Calculated properties

gaseous ReOCl, name: chlorooxorhenium by G0W0@ωB97X-D3(BJ)//ωB97X-D3(BJ) (remark: not checked against measurements) => binding energy of occupied level 1 (counted from the highest, with levels of like energy grouped) 8.4 eV, binding energy of occupied level 2 (counted from the highest, with levels of like energy grouped) 9.2 eV, binding energy of occupied level 3 (counted from the highest, with levels of like energy grouped) 9.7 eV, binding energy of occupied level 4 (counted from the highest, with levels of like energy grouped) 10.0 eV, binding energy of occupied level 5 (counted from the highest, with levels of like energy grouped) 12.6 eV, binding energy of occupied level 6 (counted from the highest, with levels of like energy grouped) 12.7 eV
gaseous MnOF, name: fluorooxomanganese by G0W0@ωB97X-D3(BJ)//ωB97X-D3(BJ) (remark: not checked against measurements; spin-contaminated) => binding energy of occupied level 1 (counted from the highest, with levels of like energy grouped) 10.8 eV, binding energy of occupied level 2 (counted from the highest, with levels of like energy grouped) 11.1 eV, binding energy of occupied level 3 (counted from the highest, with levels of like energy grouped) 12.4 eV, binding energy of occupied level 4 (counted from the highest, with levels of like energy grouped) 12.7 eV, binding energy of occupied level 5 (counted from the highest, with levels of like energy grouped) 13.0 eV, binding energy of occupied level 6 (counted from the highest, with levels of like energy grouped) 13.0 eV
gaseous RhCp(NCMe), name: (acetonitrile)(cyclopentadienyl)rhodium by G0W0@ωB97X-D3(BJ)//ωB97X-D3(BJ) (remark: not checked against measurements) => binding energy of occupied level 1 (counted from the highest, with levels of like energy grouped) 7.5 eV, binding energy of occupied level 2 (counted from the highest, with levels of like energy grouped) 8.1 eV, binding energy of occupied level 3 (counted from the highest, with levels of like energy grouped) 8.5 eV, binding energy of occupied level 4 (counted from the highest, with levels of like energy grouped) 10.0 eV, binding energy of occupied level 5 (counted from the highest, with levels of like energy grouped) 10.5 eV, binding energy of occupied level 6 (counted from the highest, with levels of like energy grouped) 11.7 eV
gaseous MoCl4(NMe2), name: tetrachloro(dimethylamido)molybdenum by G0W0@ωB97X-D3(BJ)//ωB97X-D3(BJ) (remark: not checked against measurements) => binding energy of occupied level 1 (counted from the highest, with levels of like energy grouped) 8.9 eV, binding energy of occupied level 2 (counted from the highest, with levels of like energy grouped) 10.3 eV, binding energy of occupied level 3 (counted from the highest, with levels of like energy grouped) 10.4 eV, binding energy of occupied level 4 (counted from the highest, with levels of like energy grouped) 11.0 eV, binding energy of occupied level 5 (counted from the highest, with levels of like energy grouped) 11.2 eV, binding energy of occupied level 6 (counted from the highest, with levels of like energy grouped) 11.8 eV
gaseous InMe2(NMe2), name: (dimethylamido)dimethylindium by G0W0@ωB97X-D3(BJ)//ωB97X-D3(BJ) => binding energy of occupied level 1 (counted from the highest, with levels of like energy grouped) 7.8 eV
gaseous Mo(NtBu)(NMe2)2, name: (tert-butylimido)bis(dimethylamido)molybdenum by G0W0@ωB97X-D3(BJ)//ωB97X-D3(BJ) (remark: not checked against measurements; a ground state's spin is unsure) => binding energy of occupied level 1 (counted from the highest, with levels of like energy grouped) 5.7 eV, binding energy of occupied level 2 (counted from the highest, with levels of like energy grouped) 8.1 eV, binding energy of occupied level 3 (counted from the highest, with levels of like energy grouped) 8.9 eV, binding energy of occupied level 4 (counted from the highest, with levels of like energy grouped) 9.1 eV, binding energy of occupied level 5 (counted from the highest, with levels of like energy grouped) 9.5 eV, binding energy of occupied level 6 (counted from the highest, with levels of like energy grouped) 11.4 eV
gaseous Mo(EtCp)(CO)2, name: dicarbonyl(ethylcyclopentadienyl)molybdenum by G0W0@ωB97X-D3(BJ)//ωB97X-D3(BJ) (remark: not checked against measurements) => binding energy of occupied level 1 (counted from the highest, with levels of like energy grouped) 7.0 eV, binding energy of occupied level 2 (counted from the highest, with levels of like energy grouped) 7.3 eV, binding energy of occupied level 3 (counted from the highest, with levels of like energy grouped) 7.6 eV, binding energy of occupied level 4 (counted from the highest, with levels of like energy grouped) 9.4 eV, binding energy of occupied level 5 (counted from the highest, with levels of like energy grouped) 9.6 eV, binding energy of occupied level 6 (counted from the highest, with levels of like energy grouped) 12.6 eV
gaseous Ru(acac)2(CO)2, name: bis(acetylacetonato)dicarbonylruthenium by G0W0@ωB97X-D3(BJ)//ωB97X-D3(BJ) (remark: not checked against measurements) => binding energy of occupied level 1 (counted from the highest, with levels of like energy grouped) 8.0 eV, binding energy of occupied level 2 (counted from the highest, with levels of like energy grouped) 8.4 eV, binding energy of occupied level 3 (counted from the highest, with levels of like energy grouped) 8.8 eV, binding energy of occupied level 4 (counted from the highest, with levels of like energy grouped) 9.6 eV, binding energy of occupied level 5 (counted from the highest, with levels of like energy grouped) 9.8 eV, binding energy of occupied level 6 (counted from the highest, with levels of like energy grouped) 10.3 eV